{"compound": "Ni3Fe7 (100)", "space_group": "No. 12", "system": "18.8 Å slab", "method": "PBEsol", "vacuum work function [eV]": 4.4}
{"compound": "IrCrVSi (110)", "space_group": "No. 216", "system": "8.2 Å slab", "method": "r²SCAN", "remark": "doubtful", "computed band gap Eg [eV]": 0.0}
{"compound": "Au3Ge", "space_group": "No. 194", "method": "r2SCAN-L", "remark": "doubtful: it includes the strain energy of another functional's geometry", "enthalpy of formation [eV per atom]": 0.2}
{"compound": "Zr3GeSi", "space_group": "No. 12", "method": "HSE06", "density of states within about 0.4 eV of the Fermi energy [states/eV per atom]": 0.592}
{"compound": "AlPt4La2Ge3", "space_group": "No. 115", "system": "barium-for-lanthanum substitution (Ba_La), sublattice concentration 1/8", "method": "r2SCAN+SOC", "density of states within about 0.4 eV of the Fermi energy [states/eV per atom]": 0.514}
{"compound": "Ba3AgSb2O9", "space_group": "P-3m1", "system": "neutral Ag-on-Sb antisite, 45-atom cell", "method": "r2SCAN+D4", "remark": "doubtful: a missing or small moment may come from starting with too little spin, or none", "density of states within about 0.4 eV of the Fermi energy [states/eV per atom]": 0.184}
{"compound": "Al4Cu3Ag2Ti", "space_group": "No. 8", "system": "cadmium-for-silver substitution (Cd_Ag) (13-fold site), sublattice concentration 1/6", "method": "r2SCAN+SOC", "remark": "doubtful: it includes the strain energy of another functional's geometry", "ΔE_sub [eV]": 0.4}
{"compound": "SbSeCl", "space_group": "No. 166", "system": "two-dimensional (2D) nanosheet, number of layers: 2", "method": "r2SCAN+D3(BJ)", "ionization energy [eV]": 6.0}
{"compound": "Ir4Zr3", "space_group": "No. 148", "system": "gold-for-iridium substitution (Au_Ir) (14-fold site), sublattice concentration 1/16", "method": "HSE06", "density of states within about 0.4 eV of the Fermi energy [states/eV per atom]": 0.407}
{"compound": "Sn2CuAu (10-10)", "space_group": "No. 164", "system": "11.0 Å slab", "method": "r2SCAN+SOC", "vacuum work function [eV]": 4.5}
{"compound": "FeCo3Ge", "space_group": "Cmcm", "system": "(001) surface, 4.0 Å film", "method": "PBEsol+DMFT", "largest long-lived d-shell local moment in the paramagnetic state [Bohr magnetons]": 2.686, "largest unscreened (instantaneous) d-shell local moment [Bohr magnetons]": 2.857}
{"compound": "CuGePS (11-20)", "space_group": "No. 160", "system": "7.5 Å slab", "method": "PBEsol", "ionization energy [eV]": 5.2}
{"compound": "PdSeICl", "space_group": "No. 2", "system": "two-dimensional (2D) nanosheet, number of layers: 2", "method": "HSEsol", "remark": "doubtful: the cells may differ in a second way, such as a distortion that only some of them made, so their differences needn't come from the stated change", "ionization energy [eV]": 6.4}
{"compound": "CuYMg", "space_group": "No. 12", "system": "tin-for-magnesium substitution (Sn_Mg), sublattice concentration 1/12", "method": "r²SCAN", "ΔE_sub [eV]": -1.1}
{"compound": "SrAgCu2Sb2", "space_group": "P-3m1", "system": "K substituting for Sr, 1 in 4", "method": "HSE06", "ΔE_sub [eV]": 1.7}
{"compound": "BaAuAgGe2", "space_group": "I-4m2", "method": "PET-MAD-S 1.6 (machine-learned potential)", "volume [Å³/atom]": 23}